Calculations on WIr2Co (space group Ama2) with MACE-MPA-0 (machine-learned potential) yield a cell volume per atom of 13.8 Å^3/atom.